DFT results

According to PBEsol+D3(BJ), Ge replacing Ga (site 2 of 2) in Ga₃In₄Sb₇ (space group I4̄m2, No. 119) (1/6 substitution) (remark: doubtful: it includes the strain energy of another functional's geometry) has a substitution energy E_sub of 0.86 eV.
At the PBEsol level, F replacing O (site 1 of 3) in Co₃Ca₂O₈ (space group C2/m, No. 12) (1/16 substitution) shows a substitution energy E_sub of -0.88 eV.
According to PET-OMAD-S (machine-learned potential), Be replacing B in YSrBS₄ (space group P2₁/m, No. 11) (1/4 substitution) has a substitution energy E_sub of -0.65 eV.
According to HSE06, As replacing B in wurtzite BP (space group P6₃mc, No. 186) (1/24 substitution) has a substitution energy E_sub of 5.11 eV.
At the r2SCAN level, Bi replacing Se in PbSe₂ (space group Pa3̄, No. 205) (1/16 substitution) shows a substitution energy E_sub of 0.93 eV.
According to r2SCAN, Na replacing Ca in ordered Sr₀.₅Ca₀.₅Si₂ (space group P3̄m1, No. 164) (1/4 substitution) has a substitution energy E_sub of 1.28 eV.
At the MACE-MPA-0 (machine-learned potential) level, Ga replacing Al (13-fold site) in Al₅Fe₂Ti (space group I4/mmm, No. 139) (1/20 substitution) (remark: doubtful: it relaxed to a cell whose proportions differ from the given one's by over 8%) shows a substitution energy E_sub of 0.31 eV.
According to r2SCAN+SOC, Cu replacing Ag in BiAgLa₂ (space group P4/mmm, No. 123) (1/8 substitution) has a substitution energy E_sub of 0.55 eV.
At the PBEsol level, B replacing C (next to 1 Si, 2 Ti and 1 W) in Ti₂WSiC₄ (space group Pm, No. 6) (1/16 substitution) shows a substitution energy E_sub of 1.09 eV.
According to HSE06, As substituting for Ge in CaGeO3 perovskite (space group Pnma) (1 in 8) has a substitution energy E_sub of 3.03 eV.
According to LDA, Si replacing P (site 4 of 8) in ordered In₀.₇₅Ga₀.₂₅P (space group R3m, No. 160) (1/24 substitution) (remark: doubtful: it includes the strain energy of another functional's geometry) has a substitution energy E_sub of 1.70 eV.
At the HSE06 level, As replacing Se (site 7 of 8) in MoWTa₂Se₈ (space group P1, No. 1) (1/16 substitution) (remark: doubtful: it includes the strain energy of another functional's geometry) shows a substitution energy E_sub of 1.66 eV.
At the LDA level, Hg replacing Ga in Al₅GaSb₆ (space group R3, No. 146) (1/4 substitution) (remark: doubtful) shows a substitution energy E_sub of 0.88 eV.
According to SevenNet-l3i5 (machine-learned potential), Ta replacing In in TlSe-type In₀.₅Ga₀.₅Te (space group I4/mcm, No. 140) (1/8 substitution) (remark: doubtful: the cell's symmetry or starting geometry may have kept it from a lower structure) has a substitution energy E_sub of 2.70 eV.
According to HSE06, Bi substituting for Sb in rhombohedral Sb2Te3 (space group R-3m) (1 in 14) (remark: doubtful: it includes the strain energy of another functional's geometry) has a substitution energy E_sub of -0.33 eV.
According to PBEsol, F substituting for O (site 1 of 2) in NaCoNi2O6 (space group C2/m) (1 in 30) has a substitution energy E_sub of -0.59 eV.
At the r2SCAN+rVV10 level, Ru substituting for Rh (11-fold site) in SrRh6Sb3As (space group P-6m2) (1 in 18) shows a substitution energy E_sub of 0.57 eV.
At the MACE-MPA-0 (machine-learned potential) level, Sb replacing Si (site 2 of 2) in BeMgSi₂P₄ (space group I4̄, No. 82) (1/10 substitution) shows a substitution energy E_sub of 1.05 eV.
According to PBEsol, Ti replacing Sc in Al₈NiSc₂ (space group P4/mmm, No. 123) (1/8 substitution) has a substitution energy E_sub of 0.44 eV.
According to PET-MAD-S 1.6 (machine-learned potential), Na replacing Sn in D019 SnTi₃ (1/6 substitution) has a substitution energy E_sub of 4.14 eV.
According to HSE06, Mo replacing Ti in GaTiMg₂ (space group P4/mmm, No. 123) (1/8 substitution) has a substitution energy E_sub of 0.78 eV.
According to r2SCAN, In substituting for Cd in CdHg2SeTe2 (space group C2) (1 in 4) has a substitution energy E_sub of 0.57 eV.
At the r2SCAN+rVV10 level, Fe replacing Cu (site 2 of 2) in enargite-type Cu₃PSe₄ (1/12 substitution) (remark: doubtful: it includes the strain energy of another functional's geometry) shows a substitution energy E_sub of 0.46 eV.
According to MACE-MPA-0 (machine-learned potential), Ga replacing B in W₂VB₂ (space group P4/mbm, No. 127) (1/12 substitution) has a substitution energy E_sub of 2.75 eV.
At the HSE06 level, Au replacing Pt in AlGaPt₂Sr (space group I4̄m2, No. 119) (1/10 substitution) shows a substitution energy E_sub of 0.97 eV.
According to OFR2, Au replacing Zn in ZnNiMg₄ (space group Fmmm, No. 69) (1/4 substitution) (remark: doubtful: it includes the strain energy of another functional's geometry) has a substitution energy E_sub of -1.16 eV.
According to PBEsol, Hf replacing Nb in Fe₉Nb₂La (space group C2/m, No. 12) (1/6 substitution) has a substitution energy E_sub of -0.61 eV.
According to HSE06, Sn substituting for In (11-fold site) in PdIn2 (space group C2/m) (1 in 24) has a substitution energy E_sub of 0.04 eV.
According to MACE-MPA-0+D3(BJ) (machine-learned potential), Te replacing Se (next to 2 Pt and 1 Zr) in PtZr₂HfSe₈ (space group P2/m, No. 10) (1/16 substitution) has a substitution energy E_sub of 0.23 eV.
At the PET-MAD-S 1.6 (machine-learned potential) level, Sn replacing Al (next to 3 As and 1 Sb) in Al₃Ga₂As₂Sb₃ (space group R3m, No. 160) (1/12 substitution) shows a substitution energy E_sub of 0.98 eV.
At the r2SCAN level, Ga replacing Si in V₄SiSb₂ (space group C2/c, No. 15) (1/4 substitution) shows a substitution energy E_sub of 1.19 eV.
At the r2SCAN level, I replacing Te in Hg₃STe₂ (space group C2, No. 5) (1/8 substitution) shows a substitution energy E_sub of 0.32 eV.